Simulation summary

Within TM, Ti₃AgS₆ (P3̄1c, trigonal) is found to have a density of states within about 0.4 eV of the Fermi level of 0.461 states/eV per atom.
Ag₂CrBr₆ (R3̄, rhombohedral) was studied in HSE06 hybrid DFT, where its largest spin moment on one atom equals 3.064 μB.
A neutral vacancy on the chlorine sublattice in a sheet of Ag₂HfCl₆ (36-atom cell) was studied in GGA-PBEsol, where its ionization energy equals 5.05 eV.
Within r2SCAN meta-GGA, Ti₂CoGa(110) surface (P4/mmm, tetragonal) (5.9 Å film) is found to have a mean distance to the nearest neighbour of 2.527 Å, a distance between the film's outermost nuclei of 4.037 Å and a shortest distance between two atoms of 2.441 Å.
Nb₈Cu (Fmmm, orthorhombic) was studied in r2SCAN meta-GGA, where its volume equals 17.4 Å³/atom.
Within r2SCAN meta-GGA, the (110) surface of LaYRuCu (F-43m) (12.2 Å film) is found to have a mean distance to the nearest neighbour of 2.826 Å, a distance between the film's outermost nuclei of 10.33 Å and a shortest distance between two atoms of 2.547 Å.
Within r2SCAN+SOC, YPt₂Pd₃ (R3̄m, rhombohedral) (remark: doubtful: it includes the strain energy of another functional's geometry) is found to have an energy of formation of -0.61 eV/atom.
Within GGA-PBEsol, F substituting for O (site 1 of 4) in LiScAs2O7 (C2) (1 in 21) (remark: doubtful: this method may have relaxed the cell to another structure than the given one) is found to have a calculated widest gap near the Fermi level of 2.963 eV.
Within r2SCAN meta-GGA, Pb substituting for Ag (next to 5 Ag and 7 Au) in Au7Ag5 (C2/m) (1 in 15) is found to have a substitution energy of 0.58 eV.
ZnAuAg₃ (Cm, monoclinic) was studied in GGA-PBEsol, where its calculated band gap equals 0.00 eV.
Neutral antisite cobalt on the phosphorus sublattice in CoP₂O₇ (C2, monoclinic) (30-atom cell, from the pure elements) was studied in r2SCAN meta-GGA (remark: doubtful), where its defect formation energy equals 6.38 eV.
Within r2SCAN meta-GGA, rhodium substituting for copper in stannite-type Cu₂ZnGeS₄ (1 in 8) is found to have a lattice constant a of 5.267 Å, a lattice constant c of 10.77 Å, a mean distance from the doped site to its 4 nearest neighbours of 2.345 Å and a change in volume per atom of 0.850 %.
Within BLYP, Ru₅Co₄Ni (P4/m, tetragonal) is found to have a calculated band gap of 0.00 eV.
Ge substituting for B (site 1 of 2) in GaB4P5 (Imm2) (1 in 12) was studied in PET-MAD-S 1.6 (machine-learned potential), where its substitution energy equals 1.25 eV.
A (112̄0) surface slab of Fe₆Co (about 10 Å thick ({321} on the underlying cubic axes)) was studied in r2SCAN meta-GGA, where its work function equals 4.22 eV.
Within GGA-PBEsol, Na substituting for La (site 1 of 2) in cubic La2O3 (Ia-3) (1 in 16) is found to have a substitution energy of 8.57 eV.